According to DFT (r2SCAN), AlWNb (space group Imma) has a volume of 17 Å3/atom.
According to DFT (r2SCAN), LaAcK2S4 (space group P2/m) has a volume of 30 Å3/atom.